* amorphous multicomponent oxide with In, Ga and Zn cations in a mole ratio of 1:3:6, O atom (bonded to 1 Ga and 2 Zn; 3.72 Å from the defect) at interstitial H (charge +1; as a hydroxyl; nearest metals Ga at 2.4 Å, Ga at 2.5 Å, Zn at 2.6 Å, Zn at 2.7 Å and Ga at 2.9 Å): r2SCAN (remark: not checked against measurements; a learned potential made the glass; without the cell's charged background, about 0.2 eV higher per unit of positive charge; with the core hole its sign may differ) initial-state O 1s binding-energy shift (relative to its element's mean in the defect-free film) 0.15 eV, initial-state O 1s binding-energy shift (relative to the same atom without the defect) 0.11 eV
* amorphous In-Ga oxide (In:Ga = 3:1), O atom (bonded to 4 In; 2.61 Å from the defect) at an O vacancy holding two H (charge 0; as two H on metals; the missing O was bonded to 4 In; nearest metals In at 2.2 Å, In at 2.2 Å, In at 2.2 Å, In at 2.4 Å and In at 3.7 Å): r2SCAN (remark: not checked against measurements; a learned potential made the glass; with the core hole its sign may differ) initial-state O 1s binding-energy shift (relative to its element's mean in the defect-free film) 0.07 eV, initial-state O 1s binding-energy shift (relative to the same atom without the defect) -0.06 eV